Simulation summary

## bare Co(0001) substrate, ordered monolayer of the amine C12H27N (R-NH2 → RNH2*, R = dodecyl), 4.76 molecules per nm², 1 per cell
BEEF-vdW on rev-vdW-DF2 geometries results
remark: not checked against measurements; uncertain by about 0.2 μB
ΔM_spin of the FM slab upon adsorption: -0.3 μB per molecule